Calculated properties

compound & space group & case & theory & remark & result \\
\hline
La-Pt-Cu-In compound La$_3$PtCu$_2$In$_3$ & #189 & - & r²SCAN & - & asymmetry parameter of the electric field gradient at La 0.17; electric field gradient (EFG) V$_{zz}$ at platinum nuclei -4.73 ×10²¹ V/m²; asymmetry parameter of the electric field gradient at Pt 0.00 \\
Nb2MnFe & Fm-3m & - & r2SCAN with spin–orbit coupling & - & magnetocrystalline anisotropy energy per unit volume 0.054 MJ/m³; E$_{MCA}$ 0.019 meV per magnetic atom \\
Nd-Mn-Al compound NdMn$_4$Al$_8$ & #139 & - & r²SCAN & With all its spins parallel, the crystal lies 7.5 meV per spin above this order in r2SCAN, which is far less than in the model. So its spins don't follow the model, and none of these values can be relied on & Neel point ignoring 4f magnetism 581 K; molecular-field ordering temperature without the contribution of the 4f moments 840 K; Weiss constant θ without 4f-electron moments -726 K \\
Y6Ge3S14 & P3 & electrons & HSE06 with spin–orbit coupling & - & 300 K Seebeck coefficient when doped to 1e+21 carriers per cubic centimeter -40 μV K⁻¹ \\
CuCoMnSe3 & P21/m & - & r2SCAN with spin–orbit coupling & - & μ$_{orb}$ of Mn (spins ∥ b) 0.026 Bohr magnetons; m$_L$(Cu) with the spin axis along [1 0 −0.05] 0.003 Bohr magnetons; m$_L$(Co) with the spin axis along [1 0 −0.05] 0.117 Bohr magnetons; m$_L$(Mn) with the spin axis along [1 0 −0.05] 0.019 Bohr magnetons \\
Ca$_5$P$_3$ (calcium phosphide) & #140 & - & r2SCAN+rVV10 shifted to the HSE06 gap & - & theoretical absorption onset energy minus bandgap 0.29 eV; absorption threshold for vertical transitions at α = 10 μm⁻¹ 1.50 eV; direct optical absorption coefficient α at λ = 589 nm 17 per μm; ideal PCE at 0.5 μm absorber thickness (direct transitions only) 24.5 % \\
Na$_3$Cd$_2$OsO$_6$ (sodium cadmium osmium oxide) & #12 & - & r²SCAN & - & electric field gradient (EFG) V$_{zz}$ at osmium nuclei -4.45 ×10²¹ V/m²; asymmetry parameter of the electric field gradient at Os 0.27; magnitude of C$_Q$(Os) 92.6 MHz; highest-frequency Os NQR line 46.9 MHz \\
Ni-Rh-Ir compound Ni$_8$RhIr$_2$ & #12 & 193Ir Mössbauer parameters & r²SCAN & - & quadrupolar splitting for Ir -0.15 mm/s; electric field gradient (EFG) V$_{zz}$ at iridium nuclei -0.92 ×10²¹ V/m²; asymmetry parameter of the electric field gradient at Ir 0.72 \\